[LDA] PbGe9 in Imm2: density of states within about 0.2 eV of the Fermi energy = 0.061 states/eV per atom
[GGA-PBE] HfVO4 in I-4m2, -1% equibiaxial strain in (001) (remark: doubtful: the differences between the cells may be largely numerical noise or rounding): density of states within about 0.2 eV of the Fermi energy = 0.577 states/eV per atom
[GGA-PBEsol] ordered W0.5Mo0.5 in Cmmm: density of states within about 0.2 eV of the Fermi energy = 0.545 states/eV per atom, average band velocity magnitude at E_F = 7.664 10⁵ m/s
[GGA-PBEsol] ordered Ta0.5Nb0.5P in P-6m2, +2.25% equibiaxial strain in (0001) (remark: doubtful): density of states within about 0.2 eV of the Fermi energy = 0.214 states/eV per atom
[optB88-vdW] Ta2VN3 in P-6 (remark: doubtful): density of states within about 0.2 eV of the Fermi energy = 0.194 states/eV per atom
[GGA-PBEsol] Mn2Fe5Ni in Amm2: density of states within about 0.2 eV of the Fermi energy = 1.605 states/eV per atom, spin polarisation near the Fermi level = 4.31 %, maximum atom-resolved spin moment = 2.100 μ_B
[GGA-PBEsol] L12 scandium trialuminide in Pm-3m: density of states within about 0.2 eV of the Fermi energy = 0.329 states/eV per atom, average band velocity magnitude at E_F = 7.154 10⁵ m/s, Voigt–Reuss–Hill shear modulus = 73.26 GPa, modulus of elasticity (Hill average) = 173.5 GPa, elastic constant C11 = 184.8 GPa, elastic constant C12 = 44.97 GPa [measured: shear modulus = 68 GPa (L1_2, 298 K), Young's modulus = 166 GPa (L1_2, 298 K)]
[vdW-DF-cx] PdAuAg6 in P4/mmm, -1.6% equibiaxial strain in (001): density of states within about 0.2 eV of the Fermi energy = 0.207 states/eV per atom
[WC] CoNiCu2 in Pmm2, +2% strain applied along the [100] axis: density of states within about 0.2 eV of the Fermi energy = 0.922 states/eV per atom, spin polarisation near the Fermi level = -55.81 %, maximum atom-resolved spin moment = 1.718 μ_B
[LDA] WReS3Se in P3m1, keeping the TiReS3Se lattice: density of states within about 0.2 eV of the Fermi energy = 0.460 states/eV per atom
[vdW-DF-cx] TiVSi4 in Amm2, -1.2% equibiaxial strain in (010) (remark: doubtful: the k-mesh, or the interpolation on it, may be too coarse): density of states within about 0.2 eV of the Fermi energy = 0.505 states/eV per atom
[LDA] ordered HgS0.5Se0.5 in R-3m: density of states within about 0.2 eV of the Fermi energy = 0.532 states/eV per atom, average band velocity magnitude at E_F = 5.408 10⁵ m/s
[r²SCAN+D3(BJ)] GaAlNP in Pmm2 (remark: doubtful): density of states within about 0.2 eV of the Fermi energy = 0.017 states/eV per atom
[PBE+D3] copper(II) selenide in P4/nmm, +1.6% equibiaxial strain in (001): density of states within about 0.2 eV of the Fermi energy = 0.737 states/eV per atom, elastic strain energy = 2.617 meV atom⁻¹, half-trace of the in-plane stress tensor (compression negative) = 1.240 GPa
[r²SCAN] VCr3Si4 in R3, +1.6% equibiaxial strain in (0001): density of states within about 0.2 eV of the Fermi energy = 0.842 states/eV per atom
[RPBE] PtPd4CoSi3 in Pm: density of states within about 0.2 eV of the Fermi energy = 0.436 states/eV per atom, spin polarisation near the Fermi level = -52.12 %, maximum atom-resolved spin moment = 1.229 μ_B
[GGA-PBE] copper(I) telluride in Cmcm: density of states within about 0.2 eV of the Fermi energy = 0.101 states/eV per atom
[PBE+D3(BJ)] Zr2TiSSe5 in Cm, +2% strain applied along the [010] axis: density of states within about 0.2 eV of the Fermi energy = 0.128 states/eV per atom, elastic strain energy = 2.703 meV atom⁻¹, applied uniaxial stress (σ > 0 for tension) = 2.006 GPa
[GGA-PBEsol] K2BiNbO6 in P4/mmm (remark: doubtful): density of states within about 0.2 eV of the Fermi energy = 0.170 states/eV per atom
[GGA-PBE] CoPtPd2Si4 in Pm, -0.75% strain applied along the [001] axis: density of states within about 0.2 eV of the Fermi energy = 0.267 states/eV per atom, elastic strain energy = 0.428 meV atom⁻¹, applied uniaxial stress (σ > 0 for tension) = -1.237 GPa
[GGA-PBEsol] TaRu in P4/mmm, +1% biaxial strain in the (001) plane: density of states within about 0.2 eV of the Fermi energy = 1.038 states/eV per atom, average band velocity magnitude at E_F = 4.615 10⁵ m/s
[optB88-vdW] SnZrS2Se2 in P3m1: density of states within about 0.2 eV of the Fermi energy = 0.297 states/eV per atom
[LDA] Li5MoNAs2 in P4/mmm: density of states within about 0.2 eV of the Fermi energy = 0.424 states/eV per atom
[GGA-PBE] IrO2 in P42/mnm, +1.5% biaxial strain in the (110) plane: density of states within about 0.2 eV of the Fermi energy = 0.516 states/eV per atom, elastic strain energy = 9.724 meV atom⁻¹, half-trace of the in-plane stress tensor (compression negative) = 9.275 GPa